| crystal | space group | theory | bulk elastic modulus [GPa] | experiment |
|---|---|---|---|---|
| Ti2CuAl3 | P63/mmc | PBEsol | 126 | - |
| orthorhombic palladium copper germanide Pd<sub>8</sub>CuGe<sub>2</sub> | Immm, #71 | PET-OMat-S (machine-learned potential) | 150 | - |
| cubic K2MnH6 | Fm-3m | SevenNet-0 (machine-learned potential) | 18 | - |
| orthorhombic Cu-Pt-Ag compound Cu<sub>2</sub>Pt<sub>3</sub>Ag<sub>4</sub> | Imm2, #44 | EAM (force field) | 158 | - |
| rhombohedral hafnium tin sulfide HfSnS<sub>2</sub> | R-3m, #166 | PET-MAD-S 1.6 (machine-learned potential) | 52 | - |
| TaVMnOs | I4/mmm | MACE-MPA-0 (machine-learned potential) | 255 | - |
| orthorhombic CrHfN<sub>4</sub>VZr | Pmm2, #25 | PBEsol | 261 | - |
| orthorhombic zirconium vanadium molybdenum germanide ZrVMoGe<sub>2</sub> | Pmc2<sub>1</sub>, #26 | PET-OMat-S (machine-learned potential) | 154 | - |
| orthorhombic Sc-Zn-Al compound Sc<sub>2</sub>ZnAl<sub>3</sub> | Pmm2, #25 | SevenNet-0 (machine-learned potential) | 83 | - |
| monoclinic CdCu<sub>2</sub>GeSTe<sub>3</sub> | Cm, #8 | PBEsol | 58 | - |
| trigonal platinum silver selenide Pt<sub>2</sub>AgSe<sub>3</sub> | P-3m1, #164 | PET-OMat-S+D3(BJ) (machine-learned potential) | 75 | - |
| In3GaAl4Sb7As | Pm | MACE-MPA-0 (machine-learned potential) | 46 | - |
| orthorhombic titanium cobalt germanide Ti<sub>3</sub>Co<sub>4</sub>Ge<sub>4</sub> | Immm, #71 | MACE-MPA-0 (machine-learned potential) | 178 | - |
| orthorhombic La-Al-Ga compound La<sub>2</sub>AlGa | Cmcm, #63 | PBEsol | 60 | - |
| cubic Ti-Ir-Co compound TiIrCo<sub>4</sub> | F-43m, #216 | PBEsol | 245 | - |
| tetragonal iron silicide FeSi<sub>2</sub> | P4<sub>2</sub>/mnm, #136 | r²SCAN | 148 | FeSi2 (Cmce): bulk modulus = 243.5 GPa |
| Mg2CoIrSn2 | P-4m2 | MACE-MPA-0 (machine-learned potential) | 74 | - |
| La2ScZn | P4mm | SevenNet-l3i5 (machine-learned potential) | 37 | - |
| monoclinic lanthanum yttrium iridium oxide LaY<sub>5</sub>Ir<sub>2</sub>O<sub>14</sub> | C2/m, #12 | SevenNet-0 (machine-learned potential) | 140 | - |
| TiIrCuAl | F-43m | PBEsol | 195 | - |
| monoclinic Br<sub>2</sub>Cl<sub>4</sub>LuSc | C2, #5 | PET-MAD-S 1.6+D3(BJ) (machine-learned potential) | 15 | - |
| monoclinic Ti-Pd compound Ti<sub>2</sub>Pd<sub>5</sub> | C2/c, #15 | SevenNet-0 (machine-learned potential) | 159 | - |
| orthorhombic yttrium indium nitride YIn<sub>2</sub>N<sub>3</sub> | Immm, #71 | PBEsol | 172 | - |
| monoclinic barium indium antimonide BaIn<sub>4</sub>Sb<sub>2</sub> | C2/m, #12 | PBEsol | 37 | - |
| monoclinic Sc-Fe-Cu compound Sc<sub>8</sub>FeCu<sub>2</sub> | C2/m, #12 | PBEsol | 78 | - |
| hexagonal Sr-Ni-Mg compound SrNi<sub>2</sub>Mg<sub>3</sub> | P6/mmm, #191 | PET-OMat-S (machine-learned potential) | 49 | - |
| rhombohedral Mg-Pt compound Mg<sub>4</sub>Pt<sub>3</sub> | R-3m, #166 | PET-OMAD-S (machine-learned potential) | 97 | - |
| Zr6FeAs2 | P-62m | PET-OMat-S (machine-learned potential) | 117 | - |
| rhombohedral Pd-Cu-In compound Pd<sub>2</sub>CuIn<sub>4</sub> | R-3m, #166 | SevenNet-l3i5 (machine-learned potential) | 67 | - |
| Hf3ZrIr4Sb4 | P-42m | PET-OMat-S (machine-learned potential) | 144 | - |
| rhombohedral La-Pt-Zn-Al compound LaPt<sub>4</sub>Zn<sub>2</sub>Al | R-3m, #166 | PET-MAD-S 1.6 (machine-learned potential) | 126 | - |
| Nb2Mn3Si | P63/mmc | PET-OMat-S (machine-learned potential) | 176 | - |